DFT results

RPBE on r²SCAN geometries run on ScAl intermetallic (Pm-3m, No. 221), vacancy-mediated chromium diffusion, substitutional on the Al site, paired with V_Al finished: magnetic moment of Cr at the transition state = 2.85 μ_B
optB86b-vdW on r²SCAN geometries run on Hf (P63/mmc, No. 194), Cr_i diffusion finished: magnetic moment of Cr in the lowest-energy state = 0 μ_B